DFT results

hexagonal Zr2Al3C4 [P63/mmc]
functional: r2SCAN
mean atoms-in-molecules (AIM) charge on Zr: 1.95 e
mean atoms-in-molecules (AIM) charge on Al: 2.37 e
mean atoms-in-molecules (AIM) charge on C: -2.75 e

Y3CoC4 [P-1]
functional: r2SCAN
real dielectric function ε_1(633 nm): -2.3
imaginary part of the relative permittivity at 633 nm: 13